First-principles data

a-SiOCN (11 at.% H, Si₄₀O₄₀N₁₈C₁₀H₁₄ supercell), reaction Si-C + HCl → Si-Cl + H-C of one molecule with one Si-C bond, mean value for 3 representative bonds | r2SCAN+rVV10 (remark: barely checked against measurements; the glass is a bond-switching model; probably about 0.2 eV too low, to judge by coupled cluster on molecules; many such bonds gave no path; at some sites a higher saddle may lie on the way) | transition-state energy (relative to the free gas and the empty glass): 1.68 eV | activation barrier (from the molecule's lowest state beside the bond): 2.13 eV
organosilicate glass (SiCOH) with one methyl group to each Si (modelled as Si22C22O33H66), reaction Si-O + CH3OH → Si-OCH3 + H-O of one molecule with one Si-O bond, lowest found in a search over such bonds | PBE0-D3(BJ) on r2SCAN+rVV10 geometries (remark: barely checked against measurements; the glass is a bond-switching model; probably about 0.2 eV too low, to judge by coupled cluster on molecules) | transition-state energy (relative to the free gas and the empty glass): 1.08 eV
β-Si₃N₄(0001) functionalized with 6.0 NH₂ and 6.0 NH per square nanometer, reaction N-InMe2* + N2H4 → N-InMe(NHNH2)* + CH4 (co-reactant's ligand exchange; following N-H* + InMe3 → N-InMe2* + CH4; the grafted In is bonded to one N and two NH2 of the surface), 1.50 nm² supercell | r2SCAN+rVV10 (remark: this method missed its lab check on barriers) | transition-state energy (relative to the separated reactants): 0.70 eV | reverse barrier (from the adsorbed products): 1.44 eV
Si₃₀C₁₀O₅₅H₃₀ model of organosilicate glass (SiCOH) with a methyl-to-silicon ratio of 1:3, reaction Si-O + H2S → Si-SH + H-O of one molecule with one Si-O bond, mean value for 3 representative bonds | rev-vdW-DF2 on r2SCAN+rVV10 geometries (remark: barely checked against measurements; the glass is a bond-switching model; probably about 0.2 eV too low, to judge by coupled cluster on molecules; at some sites the attacked bond doesn't fully break) | transition-state energy (relative to the free gas and the empty glass): 1.96 eV | activation barrier (from the molecule's lowest state beside the bond): 2.19 eV
fluorinated bixbyite In2O3(111), with 3.4 F per nm², ligand transfer F* + Al(CH3)3 → CH3* + AlF(CH3)2, which hands CH3 to a top In atom (originally bonded to 3 O and 3 F; already with 2 CH3 in place of as many F; already 2.7 Å from its original site), 1.78 nm² cell | ωB97M-V//r2SCAN+rVV10 (remark: r2SCAN+rVV10 missed its lab check on barriers; a higher saddle may lie on the way) | transition-state energy (relative to the separated reactants): -1.05 eV
amorphous Si₄₀O₇₀ (SiOₓ, x = 1.75), reaction Si-O + HCl → Si-Cl + H-O of one molecule with one Si-O bond, one representative site, d(Si–O) = 1.63 Å, ∠Si–O–Si = 137°, attacked Si bound to 4 O, leaving O to 2 Si | PBE0-D3(BJ) on r2SCAN+rVV10 geometries (remark: barely checked against measurements; the glass is a bond-switching model; probably about 0.2 eV too low, to judge by coupled cluster on molecules) | transition-state energy (relative to the free gas and the empty glass): 1.51 eV | activation barrier (from the molecule's lowest state beside the bond): 1.74 eV
ZnSnO₃ (amorphous), reaction Sn-O + H2O → Sn-OH + H-O of one molecule with one Sn-O bond, one Sn–O bond (2.02 Å, chosen for a low saddle-point energy), Sn under attack 5-fold coordinated by O, leaving O shared by 1 Zn and 2 Sn at 117° and 141° to the bond | r2SCAN on r2SCAN+rVV10 geometries (remark: barely checked against measurements; a learned potential made the glass; other bonds change too; probably about 0.2 eV too low, to judge by coupled cluster on molecules; the search is unsure in glasses with a metal; the energy may include a settling of the glass) | transition-state energy (relative to the free gas and the empty glass): 0.56 eV
GeS₂ (amorphous), reaction Ge-S + HCl → Ge-Cl + H-S of one molecule with one Ge-S bond, search over bonds of this kind, lowest result | r2SCAN+rVV10 (remark: barely checked against measurements; a learned potential made the glass; probably about 0.2 eV too low, to judge by coupled cluster on molecules; the molecule may have easier ways to react; the attacked bond doesn't fully break) | transition-state energy (relative to the free gas and the empty glass): -0.12 eV
ZrSiO₄ (amorphous), reaction Zr-O + NH3 → Zr-NH2 + H-O of one molecule with one Zr-O bond, at one representative 2.19 Å Zr–O bond, attacked Zr coordinated by 7 O, leaving O by 1 Si and 2 Zr at 102° and 105° to that bond | PBE0-D3(BJ) on r2SCAN+rVV10 geometries (remark: barely checked against measurements; a learned potential made the glass; other bonds change too; probably about 0.2 eV too low, to judge by coupled cluster on molecules; the search is unsure in glasses with a metal; leaves out any barrier to the bond's final parting; includes a lasting rearrangement of the glass) | transition-state energy (relative to the free gas and the empty glass): 1.85 eV
amorphous Al2SiO5, reaction Al-O + HBr → Al-Br + H-O of one molecule with one Al-O bond, at one 1.92 Å bond picked for a low transition state and for a low product, with the attacked Al bonded to 5 O, and the leaving O to 3 Al at angles of 124° and 127° to the bond | r2SCAN+rVV10 (remark: barely checked against measurements; a learned potential made the glass; probably about 0.2 eV too low, to judge by coupled cluster on molecules; the search is unsure in glasses with a metal) | transition-state energy (relative to the free gas and the empty glass): -0.21 eV | activation barrier (from the molecule's lowest state beside the bond): 0.41 eV
Si0.5Ge0.5(100)-(2×1), with one Cl on each dimer atom, etch step Cl(g) → Cl (on its neighbour Si), with none of the surface's bonds parted (the first reaction of Cl• near the Ge-Si back bond of (*Si)2(*SiCl)GeCl), near the site: one Si atom starts bonded to Si at 2.35, Ge at 2.38, Ge at 2.40, Ge at 2.40 Å, 1.22 nm² cell | r2SCAN+rVV10 (remark: this method missed its lab check on barriers; another bond may react more easily; its electronic state is in doubt; one random arrangement of the alloy; semilocal DFT tends to lower or remove radicals' barriers; the etchant has already bound at the start; the saddle may be that of another motion; without the halogen atom's spin-orbit coupling) | transition-state energy (relative to the separated reactants): -1.55 eV
amorphous GeSe, reaction Ge-Ge + HCl → Ge-Cl + H-Ge of one molecule with one Ge-Ge bond, mean over 3 typical bonds | rev-vdW-DF2 on r2SCAN+rVV10 geometries (remark: barely checked against measurements; a learned potential made the glass; probably about 0.2 eV too low, to judge by coupled cluster on molecules; many such bonds gave no path; at some sites a higher saddle may lie on the way) | transition-state energy (relative to the free gas and the empty glass): 1.50 eV | activation barrier (from the molecule's lowest state beside the bond): 1.24 eV
Si(111), with one F on each top Si atom, etch step (*Si)SiF3 + Cl(g) → *Si• + SiClF3(g) (Cl• breaking the last Si-Si back bond; once the site has reacted with 2 F2), 1.15 nm² cell | rev-vdW-DF2//r2SCAN+rVV10 (remark: r2SCAN+rVV10 missed its lab check on barriers; an adsorbed atom starts beneath the surface; semilocal DFT tends to lower or remove radicals' barriers; without the halogen atom's spin-orbit coupling) | transition-state energy (relative to the separated reactants): -0.12 eV
Hf₂Si₂O₅N₂ (amorphous), reaction Si-O + H2 → Si-H + H-O of one molecule with one Si-O bond, bond length 1.61 Å, one bond selected for a low transition-state energy, attacked Si (CN: 3 O, 1 N), leaving O (CN: 1 Si, 1 Hf) at 97° to the Si–O bond | r2SCAN+rVV10 (remark: barely checked against measurements; a learned potential made the glass; other bonds change too; probably about 0.2 eV too low, to judge by coupled cluster on molecules; the search is unsure in glasses with a metal; the attacked bond doesn't fully break; a higher saddle may lie on the way) | transition-state energy (relative to the free gas and the empty glass): 1.26 eV
Al₃O₃N (amorphous), reaction Al-O + NH3 → Al-NH2 + H-O of one molecule with one Al-O bond, attack at Al bearing 3 O and 1 N, one 1.77 Å bond chosen as representative, leaving O attached to 3 Al with its other bonds 112° and 114° from it | r2SCAN on r2SCAN+rVV10 geometries (remark: barely checked against measurements; a learned potential made the glass; other bonds change too; probably about 0.2 eV too low, to judge by coupled cluster on molecules; the search is unsure in glasses with a metal; the attacked bond doesn't fully break; a higher saddle may lie on the way) | transition-state energy (relative to the free gas and the empty glass): 3.51 eV
amorphous WO3, reaction W-O + HBr → W-Br + H-O of one molecule with one W-O bond, lowest found in a search over such bonds | rev-vdW-DF2 on r2SCAN+rVV10 geometries (remark: barely checked against measurements; a learned potential made the glass; its cells are open ones, with large voids; probably about 0.2 eV too low, to judge by coupled cluster on molecules; the search is unsure in glasses with a metal; the molecule may have easier ways to react; the attacked bond doesn't fully break) | transition-state energy (relative to the free gas and the empty glass): -0.14 eV
a-C:H with 36 at.% H (modeled as C₉₆H₅₄), reaction C=C + NH3 → C(NH2)-CH of one molecule with one C=C bond, at one 1.34 Å bond picked as typical, with the attacked C bonded to 1 H and 2 C, and the double bond's other C to 3 C at angles of 117° and 126° to the bond | PBE0-D3(BJ) on r2SCAN+rVV10 geometries (remark: barely checked against measurements; the glass is a bond-switching model; probably about 0.2 eV too low, to judge by coupled cluster on molecules) | transition-state energy (relative to the free gas and the empty glass): 3.22 eV | activation barrier (from the molecule's lowest state beside the bond): 2.61 eV
Ga₂O₃ (amorphous), reaction Ga-O + H2 → Ga-H + H-O of one molecule with one Ga-O bond, mean value for 3 representative bonds | r2SCAN on r2SCAN+rVV10 geometries (remark: barely checked against measurements; a learned potential made the glass; probably about 0.2 eV too low, to judge by coupled cluster on molecules; the search is unsure in glasses with a metal; reducing the cations instead may be far more favourable; at some sites the attacked bond doesn't fully break; at some sites a higher saddle may lie on the way) | transition-state energy (relative to the free gas and the empty glass): 2.29 eV
LaAlO₃ (amorphous), reaction Al-O + NH3 → Al-NH2 + H-O of one molecule with one Al-O bond, mean value for 3 representative bonds | r2SCAN+rVV10 (remark: barely checked against measurements; a learned potential made the glass; probably about 0.2 eV too low, to judge by coupled cluster on molecules; the search is unsure in glasses with a metal; at some sites the attacked bond doesn't fully break; at some sites it includes a lasting rearrangement of the glass) | transition-state energy (relative to the free gas and the empty glass): 2.08 eV
silicon-rich amorphous SiN:H containing 13 at.% hydrogen (modeled as Si₅₂N₅₆H₁₆), reaction Si-N + HBr → Si-Br + H-N of one molecule with one Si-N bond, search over bonds of this kind, lowest result | PBE0-D3(BJ) on r2SCAN+rVV10 geometries (remark: barely checked against measurements; the glass is a bond-switching model; probably about 0.2 eV too low, to judge by coupled cluster on molecules; the molecule may have easier ways to react; the attacked bond doesn't fully break) | transition-state energy (relative to the free gas and the empty glass): -0.41 eV
porous OSG (SiCOH) network of composition Si₂₇C₁₈O₄₅H₅₄ with three Si atoms for every two methyl groups, reaction Si-O + CH3OH → Si-OCH3 + H-O of one molecule with one Si-O bond, single typical site: bond length 1.62 Å, Si under attack with 3 O and 1 C neighbors, departing O with 2 Si neighbors and a bond angle of 150° | PBE0-D3(BJ) on r2SCAN+rVV10 geometries (remark: barely checked against measurements; the glass is a bond-switching model; probably about 0.2 eV too low, to judge by coupled cluster on molecules) | transition-state energy (relative to the free gas and the empty glass): 1.33 eV | activation barrier (from the molecule's lowest state beside the bond): 1.70 eV
Y₂Si₂O₇ (amorphous), reaction Si-O + HF → Si-F + H-O of one molecule with one Si-O bond, search over bonds of this kind, lowest result | rev-vdW-DF2 on r2SCAN+rVV10 geometries (remark: barely checked against measurements; a learned potential made the glass; probably about 0.2 eV too low, to judge by coupled cluster on molecules; the search is unsure in glasses with a metal; the molecule may have easier ways to react; the attacked bond doesn't fully break) | transition-state energy (relative to the free gas and the empty glass): 0.17 eV
hydrogenated amorphous silicon, with 10% H (modelled as H12Si108), reaction Si-H + HCl → Si-Cl + H2 of one molecule with one Si-H bond, at one 1.49 Å bond picked for a low transition state, with the attacked Si bonded to H at 1.49, Si at 2.34, Si at 2.36 and Si at 2.37 Å, and the leaving H to 1 Si | PBE0-D3(BJ) on r2SCAN+rVV10 geometries (remark: barely checked against measurements; a learned potential made the glass; other bonds change too; some cells of the glass have a lower form; probably about 0.2 eV too low, to judge by coupled cluster on molecules; the highest of 3 saddles; a higher saddle may lie on the way) | transition-state energy (relative to the free gas and the empty glass): 0.72 eV
OH-containing amorphous SiO₂ (OH/Si molar ratio 1/6, cell composition Si₃₆O₇₅H₆), reaction Si-OH + H2S → Si-SH + H2O of one molecule with one Si-OH bond, search over bonds of this kind, lowest result | rev-vdW-DF2 on r2SCAN+rVV10 geometries (remark: barely checked against measurements; the glass is a bond-switching model; probably about 0.2 eV too low, to judge by coupled cluster on molecules) | transition-state energy (relative to the free gas and the empty glass): 1.20 eV